compound, space group, system, method, step in an electron's potential energy across the fault (going towards the cation face) [eV]
AlN, P63mc, I2 stacking fault on (0001), PBEsol on r²SCAN geometries, -0.547
GaN, #186, "I1-type BSF on (0001), 2% biaxial tensile strain in the plane", PBEsol on r²SCAN geometries, -0.117
SiC, #186, "(4,1) stacking fault on (0001), 4H polytype, stacking in Zhdanov notation, counted towards the silicon face", HSE06 on r²SCAN geometries, -0.068
ZnTe, #216, "(111) ISF, 3% tensile strain normal to the plane, including the work done against the constant normal stress", LDA on r²SCAN geometries, -0.024
ZnS, F-43m, "coherent twin boundary on (111), a rotation twin, under 3% tensile strain along the plane's normal, counting the work against that constant stress", PBEsol on r²SCAN geometries, 0.005
CdS, P63mc, "inclusion of four cubically stacked layers on (0001), both faces together", LDA on r²SCAN geometries, -0.122